Calculated properties

Formula; Symmetry; System; Functional; Remark; Result
Cu0.125Ag0.875AlSe2; I-42d; random alloy; r²SCAN; -; "mixing energy 4.7 meV/atom; interaction parameter 0.170 eV per shared site; density 4.92 g/cm³; volume above Vegard's law -0.1 %"
In2NiY6; P-62m, #189; (10-10)-oriented surface, outermost layer Y, subsurface In; r²SCAN; -; surface energy 1.10 J/m²
beta-Si3N4; P63/m; O on N's site next to Si on N's site; HSE; -; "metastable transition level above valence band (+2/+1) 3.18 eV; metastable transition level below conduction band (+2/+1) 2.59 eV; metastable transition level above valence band (+1/0) 1.88 eV; metastable transition level below conduction band (+1/0) 3.90 eV; metastable transition level above valence band (-2/-3) 5.59 eV; metastable transition level below conduction band (-2/-3) 0.18 eV"
2H-WS2; P63/mmc; F on S's site, in the growth that favours it most; r2SCAN+rVV10 with HSE06 band edges; -; "formation energy with Fermi level at valence band top (charge +1) 1.08 eV; formation energy with Fermi level at valence band top (charge 0) 1.84 eV; formation energy with Fermi level at valence band top (charge -1) 3.16 eV"
Gd11Y5O24; C2; (21-1) surface, ending in 3 O over 3 O, 3 O, 3 O and 6 Gd and, on the other side, ending in 3 O over 3 O, 3 O, 3 O and Gd5Y; r²SCAN; -; "mean surface energy 1.01 J/m²; filled surface states above valence top 0.46 eV; empty surface states below conduction bottom 0.35 eV; mean tensile surface stress averaged over directions 0.7 N/m"
Al4CdAs4Se; R3m, #160; Cd monovacancy; DD-RSH-CAM; further charges may be stable; "transition level above valence band (+1/-1) 0.14 eV; transition level below conduction band (+1/-1) 2.28 eV; transition level above valence band (-1/-2) 1.22 eV; transition level below conduction band (-1/-2) 1.20 eV"
V7TiO12; P1, #1; (010)-oriented surface, outermost layer a half-occupied layer of O, subsurface 2 O, 2 V and Ti and, on the other side, outermost layer a half-occupied layer of O, subsurface 2 O, 2 V and 2 V; r²SCAN; -; "mean surface energy 1.62 J/m²; mean tensile surface stress averaged over directions 1.4 N/m"
Ba3Si2B6O16; P-1, #2; Tm-for-Ba substitution, Wyckoff site 1a, (x, y, z) = (0, 0, 0), atomic chemical potentials minimizing the defect formation energy; r2SCAN with HSE06 band edges; further charges may be stable; formation energy with Fermi level in mid gap 0.51 eV
Bi3Ba4; I-43d, #220; (211)-oriented surface, outermost layer Ba, subsurface Ba and Bi; r2SCAN+rVV10; -; work function 2.47 eV
ZnGaInO4; P2/m, #10; complex of a F-for-O substitution and a F-for-O substitution, ordered mixed crystal; HSE; shallow levels aren't counted; only stable charge 2 e
CdCu2GeTe2Se2; C2, #5; -; r2SCAN+rVV10 with HSE06 band edges; -; "p type limit above valence band -0.08 eV; n type limit below conduction band 0.26 eV"
Ag3SbSe2S2; C2, #5; Sr-for-Ag substitution, Wyckoff site 2a, (x, y, z) = (0, 0, 0), atomic chemical potentials minimizing the defect formation energy; r2SCAN+rVV10 with HSE06 band edges; further charges may be stable; formation energy with Fermi level in mid gap 1.13 eV
CaMn0.5V0.5O3; Pnma, #62; substitutionally disordered alloy; r2SCAN+U; -; "mean sizes of spin moments in atomic spheres (Mn) 2.93 μB; mean sizes of spin moments in atomic spheres (V) 0.33 μB"
AlN; -; complex of a Be-for-Al substitution and a N monovacancy; HSE; -; "transition level above valence band (+2/+1) 1.59 eV; transition level below conduction band (+2/+1) 4.01 eV; transition level above valence band (+1/0) 1.74 eV; transition level below conduction band (+1/0) 3.85 eV; transition level above valence band (0/-1) 5.09 eV; transition level below conduction band (0/-1) 0.51 eV"
Cd0.886Mg0.114Se; P63mc; random alloy; HSE; -; calculated band gap 1.79 eV
δ-VN; -; dilute limit of Al doping; r²SCAN; it replaces V; "heat of solution at saturation 0.65 eV; change of volume -1.1 Å³ per solute atom"
Y3GaS6; Cmc21; Zr on Y's site, site 4a at 0 0.1 0; r2SCAN with HSE06 band edges; -; "transition level above valence band (+1/0) 2.44 eV; transition level below conduction band (+1/0) 0.66 eV; transition level above valence band (0/-1) 2.63 eV; transition level below conduction band (0/-1) 0.47 eV"
MnV2O4; I41/a; (110) surface, ending in half a plane of Mn over 2 O, from the bulk band edges; r2SCAN+U; -; electron affinity 2.63 eV
Al3Ni2Y; P6/mmm, #191; dilute limit of Si doping; r²SCAN; "it replaces Al; with a chemical potential of -0.92 eV for the replaced atom"; heat of solution from its element -0.95 eV
β-Al9Mn3Si; -; (10-10)-oriented surface, outermost layer 2 Al, subsurface 2 Al and Mn; r²SCAN; -; tensile surface stress averaged over directions 1.3 N/m
Ru2BiBa3O9; C2/c, #15; -; r²SCAN; -; magnetic moment 0.00 μB per atom
MoW7Se16; P-6m2, #187; neutral Se monovacancy, 6n site at (0.5, 0.5, 0.37), Se-rich conditions; r2SCAN+rVV10; -; formation energy 3.08 eV
MoCrGa2O6; C2/c, #15; (100)-oriented surface, outermost layer Ga, subsurface O; r2SCAN+U; -; "filled surface states above valence top 0.80 eV; tensile surface stress averaged over directions -1.5 N/m"
AlCd2AgO4; I-42m, #121; Mg-for-Al substitution; r2SCAN with HSE06 band edges; further charges may be stable; "unpaired electrons (charge 0) 1; unpaired electrons (charge -1) 0.00"
RhCaB; P4/nmm, #129; -; r2SCAN+rVV10; -; "nearest neighbours (Rh–B) 2.12 Å; nearest neighbours (Ca–Rh) 3.04 Å"
Y4GeSi3; Pmm2, #25; (001)-oriented surface, outermost layer Y, subsurface Si, Si, Y, Y and Si and, on the other side, outermost layer Y, subsurface Ge; r²SCAN; -; "mean surface energy 1.05 J/m²; mean tensile surface stress averaged over directions 1.2 N/m"
K2S3; Cmc2_1, #36; (110)-oriented surface, outermost layer K, subsurface S and S; r2SCAN+rVV10; -; surface energy 0.30 J/m²
Zn7MgO8; Cm, #8; (001)-oriented surface, outermost layer Zn2O2, subsurface Zn2O2 and Zn2O2, from the bulk band edges; HSE; -; ionization energy 7.14 eV
MnNaCs2F6; C2/m, #12; (100)-oriented surface, outermost layer Cs, subsurface F and Cs; r2SCAN+U; -; surface energy 0.30 J/m²
Ge2O3; R-3, #148; (0001)-oriented surface, outermost layer Ge, subsurface 3 O; r2SCAN+rVV10; -; surface energy 0.14 J/m²
wurtzite ZnO; P63mc; Cu on Zn's site next to F on O's site; HSE; -; "transition level above valence band (+1/0) 2.11 eV; transition level below conduction band (+1/0) 0.43 eV"
SnNiTeO6; P-31c, #163; (0001)-oriented surface, outermost layer a half-occupied layer of NiTe, subsurface 3 O, from the bulk band edges; HSE; -; electron affinity 5.44 eV